formula & space group & theory & remark & maximum zone-center phonon frequency (no LO-TO splitting) [cm⁻¹] \\
\hline
InGaBr6 & C2 & optB88-vdW & without LO-TO splitting & 221 \\